First-principles data

crystal & space group & system & method & result \\
\hline
As1 Gd1 O1 Zn1(100) & P4/nmm, tetragonal & 5.9 Å thick & PET-OMat-S (machine-learned potential) & surface energy 0.84 J/m2 \\
CsCa2O6I & R3 & - & SevenNet-0 (machine-learned potential) & volume 16.5 Å³/atom \\